Crystal, Symmetry, Method, ΔH_f [eV/atom]
YKSe2, "P-3m1, trigonal", PET-OMAD-S (machine-learned potential), -1.74
Ga3Al3P4As2, P3m1, PET-OMat-S (machine-learned potential), -0.47